Compound & Space group & System & Functional & Result \\
\hline
Mg$_2$OS$_3$Zr & Cm & - & TM & volume 20.4 Å³/atom \\
beryllium zinc selenide Be$_2$ZnSe$_3$ & Cc & - & HISS & volume 18.7 Å³/atom \\
Cd$_2$MgSTe$_2$ & Imm2 & - & HSE06 & computed smallest direct gap 1.763 eV \\
Sc2AlIn & Fm-3m & on the lattice of Sc2ZnIn & HISS & computed band gap 0.00 eV \\